First-principles data

LaAsO3 (P21/m)
functional: DFT-PBE
magnetic moment: 0.00 μB per atom

MnGeN2 (P-4m2)
functional: DFT-PBEsol
magnetic moment: 0.00 μB per atom

V2CAs2 (R-3m)
functional: r2SCAN+rVV10
magnetic moment: 0.00 μB per atom

Tl2CdPdCl6 (I4/mmm)
functional: DFT-r2SCAN
magnetic moment: 0.00 μB per atom

Ta5NiP2 (Ima2)
functional: DFT-r2SCAN
magnetic moment: 0.00 μB per atom

KCdBi (P6_3/mmc)
functional: DFT-r2SCAN
magnetic moment: 0.00 μB per atom

perovskite SrHfS3 (Pnma)
functional: r2SCAN+D3
magnetic moment: 0.00 μB per atom

LaAl (Pm-3m)
functional: DFT-PBE
magnetic moment: 0.00 μB per atom

CsTlY2S4 (P2/m)
functional: HSEsol
magnetic moment: 0.00 μB per atom

Rb3(BF4)(BH4)2 (Imm2)
functional: r2SCAN+D3
magnetic moment: 0.00 μB per atom

tetragonal Zr2Fe
functional: DFT-r2SCAN
magnetic moment: 0.52 μB per atom

leningradite (PbCu3V2O8Cl2)
functional: DFT-r2SCAN
magnetic moment: 0.00 μB per atom

MnSO4 (Pmn21)
functional: r2SCAN+U
magnetic moment: 0.00 μB per atom

Lu6O7S2 (R-3)
functional: DFT-r2SCAN
magnetic moment: 0.00 μB per atom

LiCrMnGe (F-43m)
functional: DFT-r2SCAN
magnetic moment: 0.03 μB per atom

Rb2Ti3Ru3Te6 (P-6)
functional: DFT-r2SCAN
magnetic moment: 0.00 μB per atom